First-principles data

## silicon-doped tetragonal HfO2 (P42/nmc) with 3.12% of cation sites taken by Si and 1.56% of O sites empty without charge compensation, fully relaxed, single Hf31SiO63 SQS
GGA-PBEsol results
remark: not checked against measurements
pseudocubic short-axis length: 5.038 Å
intermediate pseudocubic lattice constant: 5.040 Å
largest of the three pseudocubic cell lengths: 5.161 Å

## Sc-doped tetragonal (P42/nmc) HfO2 with Sc on 6.25% of cation sites and compensating vacancies on 1.56% of O sites, in-plane cell vectors of the polar phase's (111) plane scaled by +1% biaxial strain, own orientation of lowest energy, one special quasi-random Hf30Sc2O63 cell
r²SCAN results
remark: not checked against measurements; the tetragonal cell is distorted, and is tetragonal only on average
pseudocubic short-axis length: 5.058 Å
intermediate pseudocubic lattice constant: 5.112 Å
largest of the three pseudocubic cell lengths: 5.175 Å

## antipolar orthorhombic (Pbca) Hf0.5Zr0.5O2 with Mg on 9.38% of the cation sites and compensating vacancies on 4.69% of the O sites, stress-free, one quasi-random Zr15Hf14Mg3O61 cell
GGA-PBEsol results
remark: not checked against measurements
pseudocubic short-axis length: 5.021 Å
intermediate pseudocubic lattice constant: 5.075 Å
largest of the three pseudocubic cell lengths: 5.174 Å

## antipolar orthorhombic Hf0.5Zr0.5O2 (space group Pbca) in which aluminum and cerium substitute for 6.25% and 3.12% of the cations, respectively, and 1.56% of the oxygen sites are left empty to compensate, fully relaxed, single Zr15Hf14Al2CeO63 SQS
r²SCAN+rVV10 results
remark: not checked against measurements
pseudocubic short-axis length: 5.012 Å
intermediate pseudocubic lattice constant: 5.052 Å
largest of the three pseudocubic cell lengths: 5.218 Å

## Sc,Ta co-doped antipolar orthorhombic Pbca Hf0.5Zr0.5O2 with 6.25% Sc and 6.25% Ta on the cation sites, fully relaxed, single Hf14Zr14Sc2Ta2O64 SQS
LDA results
remark: not checked against measurements
pseudocubic short-axis length: 4.953 Å
intermediate pseudocubic lattice constant: 5.005 Å
largest of the three pseudocubic cell lengths: 5.181 Å

## Gd,Ta co-doped antipolar orthorhombic Pbca ZrO2 with 3.12% Gd and 3.12% Ta on the cation sites, fully relaxed, single Zr30GdTaO64 SQS
r²SCAN+rVV10 results
remark: not checked against measurements
pseudocubic short-axis length: 5.038 Å
intermediate pseudocubic lattice constant: 5.089 Å
largest of the three pseudocubic cell lengths: 5.264 Å

## monoclinic ZrO2, space group P21/c, ε_xx = ε_yy = +3% referred to the polar phase's (111) plane, this phase's own lowest-energy orientation
LDA results
remark: not checked against measurements
pseudocubic short-axis length: 4.944 Å
intermediate pseudocubic lattice constant: 5.100 Å
largest of the three pseudocubic cell lengths: 5.322 Å

## Al/Ta co-doped tetragonal Hf0.5Zr0.5O2 (P42/nmc) with 3.12% Al and 3.12% Ta on the cation sites, fully relaxed, single Hf15Zr15AlTaO64 SQS
GGA-PBEsol results
remark: not checked against measurements
pseudocubic short-axis length: 5.050 Å
intermediate pseudocubic lattice constant: 5.051 Å
largest of the three pseudocubic cell lengths: 5.181 Å